We ran optPBE-vdW on ordered Ga0.6Al0.4P0.8As0.2 (#160) and found that its mean electron mass is 0.11 electron masses.

When Cs4CrGeBr12 (R-3m) (+3% uniaxial strain along [0001], other dimensions held) is calculated with N12, the density of states within about 0.4 eV of the Fermi level is 0.877 states/eV per atom, the spin polarisation near the Fermi level is 26.11 % and the largest spin moment on one atom is 2.261 μB.

When Fe3MnPtNi7 (#47) is calculated with PBEsol, the bulk modulus is 211 GPa.

We ran vdW-DF2 on Hf4Pd (#139) and found that its density of states within about 0.2 eV of the Fermi level is 1.072 states/eV per atom.